| Crystal | Symmetry | System | Theory | Remark | Result |
|---|---|---|---|---|---|
| amorphous In-Ga-Zn oxide (In:Ga:Zn = 2:1:2) | - | Zn atom (bonded to 5 O; to 4 O without the defect; 3.36 Å from the defect) at an O vacancy (charge 0; the missing O was bonded to 1 In, 1 Ga and 1 Zn; nearest metals Ga at 1.5 Å, Zn at 1.6 Å, In at 2.2 Å, Zn at 3.3 Å and Zn at 3.4 Å) | HSE06 on r2SCAN geometries | such values missed their lab check; a learned potential made the glass | ⁶⁷Zn quadrupolar coupling constant C_Q 21.3 MHz |
| Al self-diffusion along the Σ3 (111)[1-10] symmetric tilt grain boundary in fcc Al | - | - | RPBE | the same calculation in r2SCAN missed its lab check | [1-10] diffusion activation energy, migration plus any defect formation 1.15 eV; [11-2] diffusion activation energy, migration plus any defect formation 1.15 eV; activation energy difference relative to bulk diffusion, along the easiest direction -0.09 eV |
| hydroxylated α-cristobalite SiO2(101) (single silanols, 4.9 OH/nm²) | - | N atom (in C4H11NSi; bonded to 2 C and Si; accepting an H bond from O) of the adsorbed product of the step O-SiMe2(NMe2)* + H → O-SiMe2(NMeCH2)* + H2 (earlier: SiMe2(NMe2)2 binds at O-H and loses NMe2 as HNMe2), surface concentration Γ = 0.61 nm⁻² | HSE06 ΔSCF on r2SCAN+rVV10 geometries | not checked against measurements; the product may have lower forms | N 1s core-level shift with respect to N bound to 2 C and Si in gaseous bis(dimethylamino)dimethylsilane 1.14 eV |
| SiO2/GaN (polar faces) | - | Ga atom (bonded to 3 N at 1.97 to 2.10 Å and 1 Ga at 2.67 Å; 1.8 Å from the defect's centre; 5.8 Å into the GaN from the interface at the Ga face (0001) of GaN) at an N vacancy (charge -1; 5.9 Å into the GaN from the interface at the N face (000-1) of GaN) in a stack | r2SCAN ΔSCF on HSE06 geometries | atoms' shifts narrowly missed their lab check; one small model of the interface | XPS binding-energy shift of Ga 2p from the same atom's defect-free value -0.82 eV |
| cubic AlP | F-43m, #216 | CTB on (111), rotational twin | PBEsol on r2SCAN geometries | - | change in electron potential energy across the fault in the direction of the cation face 0.032 eV |
| dissociation of adsorbed Al(N(CH3)2)(acac) into adsorbed Al(N(CH3)2) and adsorbed acac on the Al/Rh-terminated RhAl(110) surface | - | acac: acetylacetonate | RPBE//rev-vdW-DF2 | this method puts whole depositions too far uphill | ΔE of reaction with adsorbates at infinite separation 1.44 eV |
| amorphous 1:1:2 indium-gallium-zinc oxide | - | O atom (bonded to 1 Ga and 3 Zn; 2.94 Å from the defect) at an O vacancy holding one H (charge -1; as H on metal; the missing O was bonded to 1 In and 2 Zn; nearest metals Zn at 1.6 Å, Zn at 1.9 Å, In at 2.0 Å, Zn at 3.0 Å and Zn at 3.1 Å) | HSE06 on r2SCAN geometries | such values missed their lab check; a learned potential made the glass; it may ionize in a larger cell; metals trap two of the electrons, and in HSE06 such forms are almost never as stable as charge +1 | ¹⁷O quadrupole coupling constant (C_Q) -1.13 MHz |
| clean Si(001)-(2×1) surface | - | band of the twist of SiH2 bonded to C and Ge (mixed with the rock of CH3 bonded to Si; one mode per cell) at the reacting site after the step SiH3CH3(g) → SiH2CH3* + H* (at the two atoms of one dimer (bare Si and bare Ge)), simulation cell of 2.4 nm² | r2SCAN+rVV10 | not checked against measurements; this method's intensities are noisy on Si and Ge, and weak ones by twofold or more; the product may have lower forms | IR intensity per cell with the field normal to the surface 0.0 km/mol |
| β-Si3N4(0001) termination carrying 6.0 NH2 + 6.0 NH per nm² | - | surface N atom (bonded to 3 Si, and to Ru of the adsorbate; 1.1 Å below the adsorbate-free surface's top heavy atom) beside the adsorbed product of the step N-H* + RuCp2 → N-Ru(C5H5)* + CpH, surface concentration Γ = 0.67 nm⁻² | HSE06 ΔSCF on r2SCAN+rVV10 geometries | its lab check passed, but had no case like this; the product may have lower forms | EB(N 1s) (adsorbate-free surface E_vac = 0, calibrated to one experimental line) 401.02 eV; XPS chemical shift of N 1s from the substrate component 0.58 eV |
| gaseous Te(NMe2)(OH) | - | name: (dimethylamido)(hydroxo)tellurium | ωB97M-V without VV10//ωB97X-D3(BJ) | - | μ_tot 1.67 D |
| scission of surface-bound CCCCC into surface-bound CCCC and a carbon adatom on the Al/Sc termination of Al3Sc(111) | - | - | optB88-vdW//rev-vdW-DF2 | not checked against measurements; an adsorbed atom has sunk below the surface | ΔE of reaction with adsorbates at infinite separation -0.22 eV |
| oxygen vacancy close to the interface between amorphous Al2O3 and (-201) β-Ga2O3 | - | 6.0 Å into the β-Ga2O3 from interface 2, at a site bonded to 4 Ga, Fermi level at the VBM of β-Ga2O3, against O2 molecules | r2SCAN | one site in one model; not checked against measurements | E_form(q = +2) 0.04 eV; E_form(q = +1) 3.14 eV; E_form(q = 0) 5.04 eV |